Calculated properties

trigonal AuCuSnBi in P3m1, no. 156 by DFT-PBEsol -> unit-cell edge length a 4.365 Å, c-axis length 5.267 Å, theoretical density 11.24 g/cc, mean nearest-neighbor separation 2.688 Å
rhombohedral ScAlN2 in R-3m, no. 166 by DFT-PBEsol -> energy per atom referenced to the R-3m-ordered phase with 25% unlike pairs -0.385 meV/atom
cubic In3BP4 in P-43m, no. 215 by GW (G₀W₀@PBE) -> calculated band gap 0.83 eV
monoclinic TaNb2PO10 in Pm, no. 6 by vdW-DF-C09 -> atomic volume 13.0 Å^3/atom